180° domain wall on (100) in polar orthorhombic (Pca21) Zr₀.₇₅Hf₀.₂₅O₂, with the tetragonal pattern kept and the polar layers shifted by half a cell, cations ordered with one Hf in each 12-atom cell by HSE06 on r2SCAN+rVV10 geometries (remark: not checked against measurements) -> theoretical energy gap (of a single domain, on the supercell's k-mesh) 5.6 eV, theoretical energy gap (with the walls, on the supercell's k-mesh) 5.6 eV, valence-band edge shift with respect to the single domain 0.00 eV, CBO relative to a single domain -0.04 eV
two-dimensional NbOCl₂ monolayer with the NbOI₂-type lattice, biaxial strain ε = +1%, relaxation started from a polar configuration by HSE06 on r2SCAN+rVV10 geometries (remark: not checked against measurements) -> theoretical energy gap 1.9 eV
wurtzite ZnO with In on 4.17% of the cation sites and compensating vacancies on 2.08% of the cation sites, stress-free, one quasi-random Zn45In2O48 cell, lowest unconstrained path found for polarization reversal in 48 formula units by HSE06 on r2SCAN+rVV10 geometries -> theoretical energy gap (at the transition state) 2.4 eV
Sn-doped rutile TiO₂ (7 Sn replacing Ti in 8 formula units), one quasi-random cell, stress-free, space group Immm by r2SCAN+rVV10 (remark: not checked against measurements) -> theoretical energy gap 2.3 eV
monoclinic (P21/c) ZrO2 with Ce on 6.25% of the cation sites, clamped to the polar phase's (111) plane at +3% biaxial strain, in its own lowest orientation, one quasi-random Zr30Ce2O64 cell by HSE06 on r2SCAN+rVV10 geometries (remark: not checked against measurements) -> theoretical energy gap (counting any defect levels) 4.2 eV
wurtzite-structure AlN containing 16.7 at.% magnesium and 16.7 at.% zirconium relative to total cations, (0001) film, ε_xx = ε_yy = -2%, single SQS cell (Al₃₂Mg₈Zr₈N₄₈) by HSE06 on r2SCAN+rVV10 geometries (remark: this method missed its lab check) -> theoretical energy gap (counting any defect levels) 3.2 eV
perovskite KNbO3, (001) film at +1% biaxial strain, space group Amm2 by G0W0@PBEsol on r2SCAN+rVV10 geometries (remark: not checked against measurements) -> theoretical energy gap 3.7 eV
Pbca Hf₀.₅Zr₀.₅O₂ with 6.25% Sc cation-site substitution, 1.56% compensating O-site vacancies and 3.12% uncompensated O-site vacancies, stress-free, Hf₁₅Zr₁₅Sc₂O₆₁ SQS supercell, one configuration by HSE06 on r2SCAN+rVV10 geometries (remark: not checked against measurements) -> theoretical energy gap (counting any defect levels) 1.4 eV
La-doped rutile TiO₂ with 2 La replacing Ti and 1 O vacancy per 8 formula units, (110) epilayer, -2% biaxial strain, most stable atomic arrangement identified, sp. gr. P1 by GGA-PBEsol (remark: not checked against measurements; the rutile cell is probably only metastable; the rutile cell is partly reconstructed; for one orientation of the dopants) -> theoretical energy gap 2.6 eV
5-layer WS₂ with AbA CaC AcA CbC BcB stacking, stacking sequence read from the bottom up, capital letters denote anions by r2SCAN+rVV10 (remark: not checked against measurements) -> theoretical energy gap 1.2 eV
antipolar orthorhombic (Pbca) ZrO2 with Ba on 9.38% of the cation sites and compensating vacancies on 4.69% of the O sites, stress-free, one quasi-random Zr29Ba3O61 cell by r2SCAN meta-GGA (remark: not checked against measurements) -> theoretical energy gap (counting any defect levels) 3.9 eV
polar orthorhombic (Pca21) HfO2 with In on 6.25% of the cation sites and Nb on 6.25% of the cation sites, stress-free, one quasi-random Hf28In2Nb2O64 cell, uniform polarization reversal through the tetragonal structure by HSE06 on r2SCAN+rVV10 geometries (remark: the tetragonal structure is distorted) -> theoretical energy gap (at the transition state) 4.7 eV
monoclinic P21/c phase of HfO₂ with 12.5% of its cations replaced by silicon atoms grouped on neighbouring sites, no external stress, supercell composition Hf₂₈Si₄O₆₄ by r2SCAN meta-GGA (remark: not checked against measurements; the monoclinic phase is strongly distorted) -> theoretical energy gap (counting any defect levels) 4.2 eV
Al-doped rutile TiO₂ with 2 Al replacing Ti and 1 O vacancy per 8 formula units, (101) epilayer, +1% biaxial strain, most stable atomic arrangement identified, sp. gr. P1 by DD-PBE0 on r2SCAN+rVV10 geometries (remark: not checked against measurements) -> theoretical energy gap 3.8 eV
B3-type AlN with cation-site occupancies of 25% Mg and 25% Hf, stress-free, Al₂₄Mg₁₂Hf₁₂N₄₈ SQS supercell, one configuration by HSE06 on r2SCAN+rVV10 geometries (remark: this method missed its lab check) -> theoretical energy gap (counting any defect levels) 2.5 eV
w-Al₀.₆₇Sc₀.₃₃N with 6.25% Ge and 2.08% compensating vacancies on the cation sublattice, stress-free, Al₂₈Sc₁₆Ge₃N₄₈ SQS supercell, one configuration by r2SCAN+rVV10 (remark: the same calculation in HSE06 missed its lab check) -> theoretical energy gap (counting any defect levels) 3.0 eV